Calculated properties

1. wurtzite aluminum nitride [P6₃mc], Ru_Al center, charge -1, spin 1, about C3v symmetry, nucleus: N with 3 Al at 1.82 to 1.85 Å and 1 Ru at 2.12 Å, 2.12 Å from the atom with the most spin, mean of 3 alike: DFT-HSE06 (remark: the ground state is unsure) p-orbital spin population in the atom's PAW sphere 0.047 electrons
2. silicon [Fd3̄m], Zr_Si at the perfect screw dislocation, Burgers vector 1/2⟨110⟩, line along ⟨110⟩, core structure: glide set, reconstructed with a double period, one defect per 15.4 Å of line: HSE06 on r2SCAN geometries (remark: not checked against measurements) lowest-formation-energy charge state in the dislocation core, EF at midgap 0.00 e, most stable charge state in the bulk with the Fermi level at mid-gap 0.00 e
3. SiH₂I₂* → SiH₂I* + I* on Ni-precovered Ni/Si-terminated NiSi(111) (7.8 Ni/nm²), 1.16 nm² cell: optB88-vdW//rev-vdW-DF2 (remark: the same calculation in rev-vdW-DF2 missed its lab check on clean surfaces' barriers; a bond is so stretched that an adsorbate may be little more than its pieces; the path may rise further; only an estimate, as no saddle converged; further bonds break past the saddle) Ea of the reverse step, with the products adsorbed apart as the reference 0.39 eV
4. (100) HfF₄, ligand transfer F* + Zn(C2H5)2 → C2H5* + ZnF(C2H5), which hands C2H5 to a top Hf atom (originally bonded to 6 F), 1.52 nm² cell: ωB97M-V//r2SCAN+rVV10 (remark: r2SCAN+rVV10 missed its lab check on barriers; a higher saddle may lie on the way; the barrier may be largely the molecule's release from another site) activation energy Ea, referenced to the adsorbed state 0.11 eV, energy of the transition state relative to the isolated reactants -0.73 eV, backward barrier from the adsorbed product state 0.38 eV, overall barrier including desorption (largest rise from any state to a later one) 1.98 eV
5. dissociation of adsorbed (CH₃)₃CNH₂ into CH₃C(CH₂)(CH₃)NH₂* and H* on Ir(111) bearing 1.9 hexafluoroacetylacetonate per nm², 1.61 nm² cell, hfac: hexafluoroacetylacetonate: harmonic transition-state theory on r2SCAN+rVV10//rev-vdW-DF2 (remark: the same calculation in rev-vdW-DF2 missed its lab check on clean surfaces' barriers; any barrier to entering the layer is left out; may be too fast, as any rise to the separated fragments isn't counted) log10 of the reactive sticking coefficient at 300 °C, neglecting site blocking by the layer 0.0
6. Ga_1 on Hf(0001): DFT-PBEsol shortest interatomic distance to Hf at the equilibrium adsorption site (lowest in energy) 2.73 Å, Δz from the clean surface's topmost atom, at the most stable binding site 1.95 Å, abs(μ_spin) on the adatom (Hirshfeld, lowest site) 0.00 μB, E_hcp − E_fcc -0.218 eV
7. polar o-HfO₂ co-doped on the cation sublattice with Al (6.25%) and Ta (6.25%), clamped to the polar phase's (001) plane at 0% biaxial strain, in its own lowest orientation, one quasi-random Hf28Al2Ta2O64 cell: r2SCAN+rVV10 effective coordination number (ECN) of O 3.3, d_mean(O), bond length 2.105 Å
8. a 4-atom Sb cluster on hydroxylated α-Al2O3(0001), with 15.3 bridging OH per nm², unreacted with the surface: r2SCAN+rVV10 (remark: this method missed its lab check; the flat form isn't level) total energy difference, heaped or upright configuration minus flat-lying configuration -1.65 eV
9. clean GaAs(110), reaction PH3(g) → PH2* + H* (dissociative adsorption; PH2 goes to the Ga atom and H to the As atom) at two top atoms that face each other across a trough (bare Ga and bare As), 1.35 nm² cell: r2SCAN+rVV10 net Bader charge of the reacting Ga atom at the saddle point 0.75 e, net Bader charge of the reacting As atom at the saddle point -0.55 e, net Bader charge of the reacting P atom at the saddle point 0.77 e, net Bader charge of the reacting H atom at the saddle point 0.02 e
10. amorphous ternary oxide containing indium and zinc in a mole ratio of 5 to 1, In atom (bonded to 5 O; to 6 O without the defect; 2.27 Å from the defect) at an O vacancy (charge +2; the missing O was bonded to 3 In; nearest metals In at 2.3 Å, In at 2.5 Å, In at 3.0 Å, In at 3.6 Å and In at 3.7 Å): DFT-r2SCAN (remark: such values missed their lab check, which had only other elements; a learned potential made the glass; includes a lasting rearrangement of the glass) ¹¹⁵In C_Q 285 MHz, quadrupole asymmetry parameter η 0.72
11. reaction WCl5(g) + 5/2 chd(g) → W(s) + 5/2 C6H6(g) + 5 HCl(g), chd: 1,3-cyclohexadiene: ωB97M(2) with measured sublimation enthalpies (remark: the same calculation in ωB97M-V missed its lab check) ΔH(298 K) of reaction -0.39 eV
12. alpha-quartz silicon dioxide [P3₂21], Sn_Si-Cuᵢ associate, charge +2, spin 1/2, about C1 symmetry, nucleus: Cu with 4 O at 1.87 to 2.22 Å, part of the defect and with the most spin: PBEsol on HSE06 geometries (remark: transition-metal guests' couplings missed their lab check; the orbital term is left out, and may be large) dipolar ⁶³Cu hyperfine coupling A_dip (A∥ = A_iso + 2A_dip) 210 MHz